AM05 run on YRu4Si6 (#121) finished: near-Fermi-level density of states (DOS, window half-width ≈ 0.4 eV) = 0.376 states/eV per atom
DFT-HSE06 run on Hf8NiCu3 (P4/mmm) finished: near-Fermi-level density of states (DOS, window half-width ≈ 0.4 eV) = 0.439 states/eV per atom
DFT (LDA) run on Zr4S2Se5Te (P3m1), -0.5% biaxial strain in the (0001) plane finished: near-Fermi-level density of states (DOS, window half-width ≈ 0.4 eV) = 0.211 states/eV per atom
PBEsol+SOC run on FeIn4 (Im-3m), spins parallel finished: near-Fermi-level density of states (DOS, window half-width ≈ 0.4 eV) = 0.465 states/eV per atom, largest on-site spin moment = 1.808 μ_B, largest absolute orbital contribution to an atom's magnetic moment = 0.061 μ_B
WC run on Zr3As (#82) finished: near-Fermi-level density of states (DOS, window half-width ≈ 0.4 eV) = 0.869 states/eV per atom
HSE03 run on Ti12CO3N2 (#35), at 10 GPa finished: near-Fermi-level density of states (DOS, window half-width ≈ 0.4 eV) = 0.401 states/eV per atom
DFT-r2SCAN run on TiWNi2Si2 (#11), at 2.5 GPa finished: near-Fermi-level density of states (DOS, window half-width ≈ 0.4 eV) = 0.582 states/eV per atom
DFT-PBEsol run on Mn2CoPd9 (#123) finished: near-Fermi-level density of states (DOS, window half-width ≈ 0.4 eV) = 1.075 states/eV per atom, spin polarization near the Fermi level = -16.71 %, largest on-site spin moment = 3.828 μ_B
DFT-HSE06 run on NaLuRhSb (#93) finished: near-Fermi-level density of states (DOS, window half-width ≈ 0.4 eV) = 0.193 states/eV per atom
DFT-r2SCAN run on Mn13Co2 (#12), at 7.5 GPa (remark: doubtful) finished: near-Fermi-level density of states (DOS, window half-width ≈ 0.4 eV) = 0.752 states/eV per atom, spin polarization near the Fermi level = -15.69 %, largest on-site spin moment = 3.633 μ_B
DFT-PBEsol run on TiNb3Co7Cu (#160) finished: near-Fermi-level density of states (DOS, window half-width ≈ 0.4 eV) = 1.419 states/eV per atom
rVV10 run on Ni2AgCuIn8 (#89) finished: near-Fermi-level density of states (DOS, window half-width ≈ 0.4 eV) = 0.447 states/eV per atom
DFT (LDA) run on KV2Br6 (#162), no spin finished: near-Fermi-level density of states (DOS, window half-width ≈ 0.4 eV) = 1.315 states/eV per atom
optPBE-vdW run on Ti9Hg3CN2 (P-3m1) finished: near-Fermi-level density of states (DOS, window half-width ≈ 0.4 eV) = 0.848 states/eV per atom
DFT-r2SCAN run on Ti3MoAl2 (#65), +1.5% biaxial strain in the (100) plane finished: near-Fermi-level density of states (DOS, window half-width ≈ 0.4 eV) = 0.570 states/eV per atom, total energy per atom referenced to zero strain = 5.697 meV atom⁻¹, average of the two in-plane principal stresses (tension taken as positive) = 4.063 GPa
mBEEF run on HfSn3S5Te3 (P3m1) finished: near-Fermi-level density of states (DOS, window half-width ≈ 0.4 eV) = 0.219 states/eV per atom
DFT (LDA) run on ordered Cs0.75Rb0.25O2 (#5) finished: near-Fermi-level density of states (DOS, window half-width ≈ 0.4 eV) = 1.281 states/eV per atom
DFT-PBEsol run on Ir3RuO8 (#148) finished: near-Fermi-level density of states (DOS, window half-width ≈ 0.4 eV) = 0.604 states/eV per atom
DFT-HSE06 run on Y2Ag2MgGa2 (#1), Cm order finished: near-Fermi-level density of states (DOS, window half-width ≈ 0.4 eV) = 0.470 states/eV per atom
DFT-HSE06 run on Sc3Co2Zn (P4/mmm), no spin finished: near-Fermi-level density of states (DOS, window half-width ≈ 0.4 eV) = 0.312 states/eV per atom, energy relative to the ferromagnetically initialized state = 694.7 meV per Co atom
DFT-r2SCAN run on Zr8Cu2FeNi (#89), +1.8% shear strain between [001] and [110] finished: near-Fermi-level density of states (DOS, window half-width ≈ 0.4 eV) = 1.165 states/eV per atom, total energy per atom referenced to zero strain = 0.452 meV atom⁻¹, tangential stress = 0.439 GPa
DFT-r2SCAN run on Nb4Ru2NiAl9 (P4mm) finished: near-Fermi-level density of states (DOS, window half-width ≈ 0.4 eV) = 0.624 states/eV per atom, Hill shear modulus = 69.76 GPa, VRH-averaged elastic modulus E = 182.3 GPa, stiffness matrix element C11 = 233.8 GPa, stiffness matrix element C12 = 114.3 GPa, stiffness matrix element C13 = 128.5 GPa
BEEF-vdW run on Mn3Rh (#115) finished: near-Fermi-level density of states (DOS, window half-width ≈ 0.4 eV) = 1.070 states/eV per atom, largest on-site spin moment = 2.301 μ_B; vs measured: Mn3Rh (Pm-3m): ordered moment = 3.5 μB (for Mn, triangular structure, neutron diffraction)
SCAN run on WAs (#63), -1.5% biaxial strain in the (001) plane finished: near-Fermi-level density of states (DOS, window half-width ≈ 0.4 eV) = 0.552 states/eV per atom